Simulation summary

[GGA-PBEsol] SnBa₂Te₃ [#2], I_{Te} defect (5-fold site), 1 in every 18 substituted (remark: doubtful): total spin magnetic moment of the cell = 0.255 Bohr magnetons, maximum site-projected spin moment = 0.058 Bohr magnetons
[LDA] Al₂BAs₃ [#119], Si_{B} defect, 1 in every 5 substituted (remark: doubtful): total spin magnetic moment of the cell = 0.196 Bohr magnetons, maximum site-projected spin moment = 0.021 Bohr magnetons
[revTPSS] CuInSi2O6 [R3], B substituting for Si (site 1 of 2), 1 in 8: total spin magnetic moment of the cell = 1 Bohr magnetons, maximum site-projected spin moment = 0.336 Bohr magnetons
[AM05] PbC₂N₂S₂ [#15], neutral V_{N} defect, 28-atom supercell: total spin magnetic moment of the cell = 1 Bohr magnetons, maximum site-projected spin moment = 0.360 Bohr magnetons